{"formula": "amorphous InGaZnO4 cooled from the melt at 3 K/ps", "case": "O atom (bonded to 2 In and 1 Ga; 3.78 Å from the defect) at interstitial H (charge -1; as H on metal; nearest metals Ga at 1.7 Å, Zn at 1.8 Å, Ga at 2.5 Å, In at 2.9 Å and In at 3.2 Å)", "xc": "LAK on r²SCAN geometries", "remark": "such values missed their lab check; a learned potential made the glass; usually not the lowest form at this charge", "quadrupole coupling C_Q of ¹⁷O [MHz]": 4.99}
{"formula": "polar orthorhombic (Pca21) Hf0.5Zr0.5O2 with Lu on 6.25% of the cation sites and compensating vacancies on 1.56% of the O sites", "case": "stress-free, one quasi-random Hf15Zr15Lu2O63 cell", "xc": "DFT-r2SCAN", "mean static permittivity (at fixed strain)": 23.3, "static permittivity along the long axis a (at fixed strain)": 20.2, "static permittivity along b (at fixed strain)": 24.8, "static permittivity along the polar axis c (at fixed strain)": 24.8}
{"formula": "graphite(0001)", "case": "one impact of a neutral 42 eV Ar atom, incident along the normal, on a line that passes 0.08 Å from C at the top and 1.36 Å from C at the top, slab at 0 K, depths below the host's highest atom, negative above it", "xc": "r²SCAN molecular dynamics", "remark": "one trajectory, not a mean", "gain in potential energy (at 0.9 fs) [eV]": -0.03, "gain in potential energy (at 5.5 fs) [eV]": 0.20, "gain in potential energy (at 10.1 fs) [eV]": 2.29, "gain in potential energy (at 15 fs) [eV]": 10.91, "gain in potential energy (at 19.8 fs) [eV]": 20.24, "gain in potential energy (at 22.3 fs) [eV]": 20.17}
{"formula": "monoclinic HfO2", "sg": "P21/c, No. 14", "case": "B interstitial defect, net spin 0 μB at charge +3 and 1 μB at charge +2, in a metastable form at charge +3", "xc": "HISS + one-dimensional multiphonon theory with HSE06 coupling", "remark": "one charge is never the lowest (negative U); from an extrapolated curve; near or past the s-wave limit, so it only shows fast capture; such values missed their lab check badly, and real capture can be far faster", "direct multiphonon capture cross-section at 300 K (electron capture at charge +3) [cm²]": 2.9e-12}
{"formula": "Ia-3 In2O3 with 9.5×10²⁰ La atoms/cm³ occupying 3.12% of the In positions", "case": "periodic array of neutral dopants, site beside 6 O, at the undoped r2SCAN lattice, site symmetry 2, no spin-orbit coupling", "xc": "LAK on r²SCAN geometries", "remark": "not checked against measurements; another form is close in energy, and other methods may prefer it", "calculated gap between the doped cell's filled and empty bands (at the sampled k-points) [eV]": 2.020}
{"formula": "rutile TiO2 codoped with 2 Ga_Ti and 2 Cl_O per 8 f.u.", "case": "lowest arrangement found, stress-free, space group Cm, the ideal rutile cell's axes a ≤ b, single domain at 0 K and fixed strain", "xc": "r²SCAN+rVV10 with PBEsol's Born charges and ε∞", "remark": "this method missed its lab check; the cell is polar, so this may be a frozen ferroelectric's response; undoped rutile TiO2 comes out much too soft", "mean static permittivity": 35.1, "static permittivity along a": 30.7, "static permittivity along b": 30.7, "static permittivity along c": 43.8}
{"formula": "the gas-phase dissociative electron attachment e⁻ + InF3(SMe2) → InF2(SMe2) + F⁻", "xc": "PBE0-D3(BJ)//ωB97X-D3(BJ)", "remark": "not checked against measurements", "thermochemical threshold energy at 0 K [eV]": 1.33}
{"formula": "reactant-side complex along the gas-phase abstraction path from Al(CH3)2Cl + SiH3 to Al(CH3)2 + SiH3Cl", "case": "doublet", "xc": "ωB97X-D3(BJ)", "entropy at 298 K and 1 bar relative to the separated reactants [J/(mol K)]": -132.1, "Al-Si distance (additional bond between the two reactants) [Å]": 2.74, "Al-Si Mayer bond order (additional bond between the two reactants)": 0.32, "total Hirshfeld charge on the first reactant's atoms [e]": -0.14, "net spin population on the first reactant's atoms": 0.34}
{"formula": "diamond cubic Si", "sg": "Fd-3m", "case": "S on Si's site next to Zn on Si's site, charge 0, atom: Zn with 3 Si at 2.34 Å and 1 S at 2.61 Å, part of the defect", "xc": "HSE06 ΔSCF on r²SCAN geometries", "remark": "such values missed their lab check, which had only other elements; one k-point can split like atoms by about 0.3 eV", "core-level Zn 2p binding-energy shift (relative to Zn on Si's site at charge -2) [eV]": 1.08}
{"formula": "Mo", "sg": "Im-3m", "case": "in compression along [111], other stresses relaxed", "xc": "DFT-r2SCAN", "stiffness of the softest long-wavelength acoustic wave (at 8% compressive strain) [GPa]": 83.0, "stiffness of the softest long-wavelength acoustic wave (at 10% compressive strain) [GPa]": 75.8}
{"formula": "4H-SiC", "sg": "P63mc", "case": "Hf on C's site, 4H polytype, hexagonal (h) C site, charge +2, Hf relaxed off the site, like an interstitial beside a vacancy, no free-carrier scattering, 1e20 defects/cm³, averaged over directions", "xc": "PBEsol (partly with r²SCAN force constants) + T-matrix and Boltzmann transport", "remark": "the same calculation in r2SCAN missed its lab check on dopants that give free carriers; the defect's scattering is probably a little low; from a small supercell, whose images affect the defect strongly", "lattice thermal conductivity at 300 K (free paths limited by boundaries to 20 nm) [W/(m K)]": 18.5, "lattice thermal conductivity at 300 K (free paths limited by boundaries to 100 nm) [W/(m K)]": 30.6, "lattice thermal conductivity at 300 K (free paths limited by boundaries to 1000 nm) [W/(m K)]": 42.5}
{"formula": "a C dangling bond (backed by three C, a C on a Si site of the top layer) near the interface of SiO2 on the polar faces of 4H-SiC (model 4)", "case": "1.1 Å into the 4H-SiC from interface 1, the Si face, (0001), of 4H-SiC against SiO2, Fermi level at the VBM of 4H-SiC, against H2 molecules", "xc": "DFT-HSE06", "remark": "one site in one model; not checked against measurements", "formation energy from the H-passivated site (charge +1) [eV]": 0.34, "formation energy from the H-passivated site (charge 0) [eV]": 1.81, "formation energy from the H-passivated site (charge -1) [eV]": 5.17}